Formula & Space group & Method & Remark & Formation energy [eV per atom] \\
\hline
tetragonal Nb2Fe2In & P4/mbm, No. 127 & AM05 & doubtful: it includes the strain energy of another functional's geometry & -0.02 \\
tetragonal SrLi2Se2 & I41/amd, No. 141 & DFT-LDA & doubtful: it includes the strain energy of another functional's geometry & -1.43 \\